Simulation summary

GaP (space group F-43m) doped with Zn to 1.5×10²¹ cm⁻³ (6.25% substitution of Ga), periodic array of neutral dopants, at the undoped r2SCAN lattice, no spin-orbit coupling / HSE06 on r2SCAN geometries (remark: not checked against measurements) / shift of the valence band edge on doping (aligned at the host's cores) 0.149 eV / spectral weight kept by the valence band edge 97 % / share of the valence band edge on Zn 2.9 % / shift of the conduction band edge on doping (aligned at the host's cores) 0.103 eV / spectral weight kept by the conduction band edge 99 % / share of the conduction band edge on Zn 2.1 %
amorphous Ga-Zn-O with Ga:Zn = 1:2, O atom (neighbours Ga at 1.87 Å (which has 4 O), Zn at 1.90 Å (4 O), Zn at 2.03 Å (4 O); 3.64 Å from the defect) at an O vacancy (charge 0; the missing O was bonded to 1 Ga and 2 Zn; nearest metals Zn at 1.3 Å, Ga at 1.6 Å, Zn at 2.2 Å, Zn at 3.4 Å and Ga at 3.4 Å) / LAK ΔSCF on r2SCAN geometries (remark: not checked against measurements; a learned potential made the glass) / core-level O 1s binding-energy shift (relative to its element's mean in the defect-free film) -0.70 eV